First-principles data

| Compound | Symmetry | Case | Method | Formation energy [eV/atom] |
|---|---|---|---|---|
| monoclinic Ba₇NiTa₁₆O₄₈ | C2 | spin-unpolarized | B3LYP | -3.22 |